DFT results

## Fm-3m NaF(100) on P42/mnm SnO2(110), fit 2
r2SCAN+rVV10 results
work of separation: 1.01 J/m²
shortest distance across: 2.11 Å
interface dipole: -3.78 eV

## HoRh(111)/Zn(0001) junction, coincidence cell 2
r2SCAN+rVV10 results
work of separation: 2.96 J/m²
shortest distance across: 2.49 Å
contact potential: -0.300 eV